Simulation summary

r²SCAN+SOC gives Ag2HgSSnTe3 (space group Cm) (remark: The undoped crystal's own electrons and holes change the coefficient by 10 μV/K or more up to 10¹⁸ per cm³ at 300 K, up to 10¹⁹ at 600 K and up to 10²⁰ at 900 K, and the second set's often at heavier doping and lower temperature too. Those values, of which some even have their sign reversed, hang on the gap, and on giving electrons and holes the same relaxation time. r2SCAN usually makes a gap too narrow. HSE06 gives these bands a gap of 0.43 eV) an intrinsic Seebeck coefficient along the direction of highest electrical conductivity at room temperature of -11 μV K⁻¹, an intrinsic Seebeck coefficient along the direction of highest electrical conductivity at 600 K of -31 μV K⁻¹, an intrinsic Seebeck coefficient along the direction of highest electrical conductivity at 900 K of -28 μV K⁻¹, a thermopower S at room temperature (undoped, direction of second-highest electrical conductivity) of -238 μV K⁻¹, a thermopower S at 600 K (undoped, direction of second-highest electrical conductivity) of -185 μV K⁻¹ and a thermopower S at 900 K (undoped, direction of second-highest electrical conductivity) of -160 μV K⁻¹.
r²SCAN+SOC predicts that mobile holes (h⁺) in GePdS3 (space group C2/m) (remark: The undoped crystal's own electrons and holes change the coefficient by 10 μV/K or more up to 10¹⁸ per cm³ at 900 K, and the second set's often at heavier doping and lower temperature too. Those values hang on the gap, and on giving electrons and holes the same relaxation time. r2SCAN usually makes a gap too narrow. HSE06 gives these bands a gap of 2.22 eV) has a thermoelectric power (TEP) at room temperature with doping of 1e+18 per cubic centimetre of 557 μV K⁻¹, a thermoelectric power (TEP) at room temperature with doping of 1e+19 per cubic centimetre of 360 μV K⁻¹, a thermoelectric power (TEP) at room temperature with doping of 1e+20 per cubic centimetre of 176 μV K⁻¹ and a thermoelectric power (TEP) at room temperature with doping of 1e+21 per cubic centimetre of 69 μV K⁻¹.